Simulation summary

1. LiAs3O8 (space group C2/m): r2SCAN+rVV10 bulk modulus 188 GPa
2. HfY7N8 (space group Fm-3m): DFT (r2SCAN) surface energy of the lowest termination of the easiest face 1.07 J/m², work function of the lowest termination of the easiest face 1.81 eV
3. GaZn4TlLi2S8 (space group P-42m): r2SCAN+rVV10 volume 20.3 Å³/atom
4. H-type La2Si2O7: hybrid DFT (HSE06) computed least direct gap 6.86 eV, computed band gap with spin-orbit coupling 6.84 eV
5. BeGeN2 (space group Pmc21): hybrid DFT (HSE06) least vertical distance from the electrons' band to the next, near its edge, in HSE06, up to 5 eV 1.27 eV
6. Zr4SiCN4 (space group R3m): DFT (r2SCAN) volume 11.8 Å³/atom
7. PbF3 (space group Cmme): r2SCAN+rVV10 density 7.70 g/cm³, energy above competing phases 9 meV/atom, cohesive energy 3.79 eV/atom
8. Ba12Sr4Ca7Mo8O45(BO3) (space group P1): hybrid DFT (HSE06) density 5.47 g/cm³, energy above competing phases 29 meV/atom